DFT results

V2Cr2O5F7 [C2] by r2SCAN → total magnetic moment per atom 0.3 μB per atom
PtPd3SiGe3 [Pm], on the lattice of PtNi3SiGe3 by PBEsol → computed energy gap 0.0 eV